[DFT (PBEsol)] BPd₆Y₂ [P4/mmm], neutral vacancy on the Pd sublattice (12-fold site), 36 atoms per supercell: average DOS within approximately ±0.4 eV of the Fermi level = 0.363 states/eV per atom
[hybrid DFT (HSE06)] RuSi₃Th [I4mm], Ge atom occupying a Si lattice site (4-fold site), 1 out of 15: average DOS within approximately ±0.4 eV of the Fermi level = 0.279 states/eV per atom
[r2SCAN+SOC] A15 Nb3Sn [Pm-3n], Au substituting for Sn, 1 in 8: average DOS within approximately ±0.4 eV of the Fermi level = 1.064 states/eV per atom
[DFT (r2SCAN)] Se₅Sr₄Y [I4/m], Hf atom occupying a Sr lattice site, 1 out of 16: average DOS within approximately ±0.4 eV of the Fermi level = 0.250 states/eV per atom
[DFT (PBEsol)] layered perovskite distrontium ruthenate, Y atom occupying a Ru lattice site, 1 out of 5: average DOS within approximately ±0.4 eV of the Fermi level = 0.415 states/eV per atom
[DFT (PBEsol)] ordered Hf₀.₅Ti₀.₅Ni₂ [F4̄3m], neutral Ti on the Ni site, 24 atoms per supercell: average DOS within approximately ±0.4 eV of the Fermi level = 1.072 states/eV per atom
[DFT (PBEsol)] BiGaGe₂ [I4̄2d], Al atom occupying a Ge lattice site, 1 out of 16: average DOS within approximately ±0.4 eV of the Fermi level = 0.172 states/eV per atom
[DFT (r2SCAN)] Ti2TaMn [P4/mmm]: average DOS within approximately ±0.4 eV of the Fermi level = 0.962 states/eV per atom
[BLYP] IrSiTa [Pnma], neutral Ta on the Ir site, 24 atoms per supercell: average DOS within approximately ±0.4 eV of the Fermi level = 0.422 states/eV per atom
[DFT (r2SCAN)] GeMnNV₂ [I4/mcm]: average DOS within approximately ±0.4 eV of the Fermi level = 0.561 states/eV per atom, spin polarization near the Fermi level = -26.64 %, highest spin magnetic moment among all atomic sites = 3.140 Bohr magnetons
[optB88-vdW] LaYRu2Zn [Imm2], neutral Ru-on-La antisite, 30-atom cell: average DOS within approximately ±0.4 eV of the Fermi level = 0.770 states/eV per atom
[DFT (PBEsol)] trichromium silicide [Pm3̄n], Ta atom occupying a Cr lattice site, 1 out of 24: average DOS within approximately ±0.4 eV of the Fermi level = 0.669 states/eV per atom
[DFT (r2SCAN)] Ba₂FeO₆Ru [Fm3̄m], N atom occupying an O lattice site, 1 out of 24 (remark: not the ground state): average DOS within approximately ±0.4 eV of the Fermi level = 0.141 states/eV per atom, spin polarization near the Fermi level = -29.63 %, highest spin magnetic moment among all atomic sites = 3.961 Bohr magnetons
[DFT (r2SCAN)] In₃MgSc₄ [Pmma], neutral In on the Sc site (site 2 of 2), 32 atoms per supercell: average DOS within approximately ±0.4 eV of the Fermi level = 0.724 states/eV per atom
[DFT (r2SCAN)] SiTiZr [P31m], neutral vacancy on the Si sublattice (next to 6 Ti and 3 Zr), 27 atoms per supercell: average DOS within approximately ±0.4 eV of the Fermi level = 0.835 states/eV per atom
[DFT (LDA)] A15 Mo3Si [Pm-3n], Cu substituting for Si, 1 in 8: average DOS within approximately ±0.4 eV of the Fermi level = 0.481 states/eV per atom
[OFR2] CoO₂Pd delafossite: average DOS within approximately ±0.4 eV of the Fermi level = 0.246 states/eV per atom
[hybrid DFT (HSE06)] CaMgAl [P-62m], In substituting for Al (next to 6 Ca and 3 Mg), 1 in 9: average DOS within approximately ±0.4 eV of the Fermi level = 0.432 states/eV per atom
[mBEEF] As₂Nb₃P₂Ta [C2], neutral vacancy on the As sublattice (site 2 of 2), 32 atoms per supercell: average DOS within approximately ±0.4 eV of the Fermi level = 0.363 states/eV per atom
[BLYP] La2IrRhAu [Pm]: average DOS within approximately ±0.4 eV of the Fermi level = 0.628 states/eV per atom
[HSE12s] ZrGa2-type Al₂Ti, In atom occupying a Ti lattice site, 1 out of 12: average DOS within approximately ±0.4 eV of the Fermi level = 0.372 states/eV per atom
[DFT (PBEsol)] O₇V₂Y₂ [Fd3̄m], Fe atom occupying a vanadium lattice site, 1 out of 8: average DOS within approximately ±0.4 eV of the Fermi level = 0.448 states/eV per atom, spin polarization near the Fermi level = 57.96 %, net magnetic moment of the simulation cell (spin only) = 9.279 Bohr magnetons, highest spin magnetic moment among all atomic sites = 2.812 Bohr magnetons
[DFT (r2SCAN)] Ru₂TaTi [Cmmm], Ni atom occupying a Ru lattice site (site 1 of 2), 1 out of 12: average DOS within approximately ±0.4 eV of the Fermi level = 0.683 states/eV per atom
[DFT (r2SCAN)] Ag₃Se₃Sn [R3̄], Ga atom occupying a Sn lattice site, 1 out of 4 (remark: doubtful: the cells may differ in a second way, such as a distortion that only some of them made, so their differences needn't come from the stated change): average DOS within approximately ±0.4 eV of the Fermi level = 0.222 states/eV per atom